Compound & Symmetry & Theory & Mixing energy relative to Y$_{2}$Mg$_{3}$Si$_{2}$ and Y$_{2}$Mg$_{3}$Ge$_{2}$ in the C2/m structure [meV/atom] \\
\hline
triclinic Y$_{2}$Mg$_{3}$SiGe & P$\bar{1}$ & SevenNet-l3i5 (machine-learned potential) & -0.419 \\